DFT results

HSE06 (relaxed in HSE06) run on amorphous InGaZnO4 with an O vacancy, quenched at a rate of 270 K/ps, E_F at CBM, ½O2 as reference state, 168-atom structure no. 1 (remark: a learned potential made the glass; not checked against measurements; corrected for the glass's own relaxation) finished: E_form (q = +2, most stable site) = 2.30 eV